Formula; Space group; System; Functional; Result
BaNi₂P₂ (barium nickel phosphide); I4/mmm; ε_biax = +1.2% in the (001) plane; DFT-PBEsol; "density of states within about 0.2 eV of the Fermi energy 0.717 states/eV per atom; strain-induced change in total energy 1.200 meV atom⁻¹; average in-plane normal stress (+ tensile, − compressive) 1.168 GPa"
TiNb2Mo5; I4/mmm; -; DFT-HSE06; density of states within about 0.2 eV of the Fermi energy 0.666 states/eV per atom
Hf₂ZrSe₂Te₄; P3m1; ε_[112̄0] = +1.6%, uniaxial; HSE06+D3(BJ); "density of states within about 0.2 eV of the Fermi energy 0.126 states/eV per atom; strain-induced change in total energy 1.903 meV atom⁻¹; uniaxial stress (tension positive) 1.471 GPa"
intermetallic YPtSn; P6₃mc; -; r²SCAN+SOC; density of states within about 0.2 eV of the Fermi energy 0.575 states/eV per atom
BeCdGe2Bi4; I-4; on the lattice of BeCdSn2Bi4; DFT-PBEsol; density of states within about 0.2 eV of the Fermi energy 0.174 states/eV per atom
ordered In₁.₅Ga₀.₅NAs; Cmm2; -; N12; density of states within about 0.2 eV of the Fermi energy 0.167 states/eV per atom
intermetallic TiNiCuAl; P6₃mc; -; DFT-r2SCAN; density of states within about 0.2 eV of the Fermi energy 0.543 states/eV per atom
MgZr3Pt2AgAl2; Amm2; -; HSEsol; density of states within about 0.2 eV of the Fermi energy 0.255 states/eV per atom